Simulation summary

crystal  system  theory  remark  result
interstitial H near the SiO2/Si(111) interface  0.1 Å from interface 1 in a-SiO2, bonded to 2 Si for q = +1 and to 1 Si for q = -1  TASK  one site in one model; a metastable level in HSE06; the same calculation in HSE06 missed its lab check  +1/0 trap level above the silicon valence band edge 0.44 eV; 0/-1 trap level above the silicon valence band edge 0.48 eV
P on Si's site with added H near the interface of HfO2/SiO2 on Si(001)  2.1 Å beneath the top (001) surface of Si in contact with SiO2, interface 1  HISS  one site in one model; one charge is only metastable; includes a wider rearrangement of the stack; the same calculation in HSE06 missed its lab check  +2/+1 trap level above the silicon valence band edge 1.47 eV; +2/0 trap level above the silicon valence band edge -0.01 eV; +1/0 trap level above the silicon valence band edge -1.49 eV
Pt_Si–H complex near the Si(001)/Si4O5N2 interface  3.4 Å from interface 1 on the Si side  HSE06  one site in one model; not checked against measurements  +1/0 trap level above the silicon valence band edge 0.24 eV; 0/-1 trap level above the silicon valence band edge 0.57 eV